- InGaZnO4 (amorphous, low density, 5.53 g/cm³), O atom (bonded to 1 In, 1 Ga and 2 Zn; to 1 In and 3 Zn without the defect; 3.56 Å from the defect) at interstitial H (charge -1; as a hydroxyl; nearest metals Zn at 2.4 Å, Zn at 2.6 Å, In at 2.8 Å, Zn at 3.2 Å and In at 3.3 Å): r2SCAN (remark: not checked against measurements; a learned potential made the glass; metals trap two of the electrons, and in HSE06 such forms are almost never as stable as charge +1; without the cell's charged background, about 0.2 eV higher per unit of positive charge; with the core hole its sign may differ) initial-state oxygen 1s core-electron binding energy minus its mean value in the film without defects 0.21 eV, O 1s binding energy shift in the initial-state approximation, relative to the same atom without the defect 0.18 eV